We ran PBE on WVO4 in Pmma (-0.5% uniaxial strain along [100]) and found that its N(E) within ~0.4 eV of EF is 0.516 states/eV per atom, its spin polarisation in the vicinity of the Fermi level is 29.62 %, its maximum site-projected spin moment is 1.393 μ_B, its E(ε) − E(0) is 0.075 meV/atom and its tension-positive uniaxial stress is -0.166 GPa.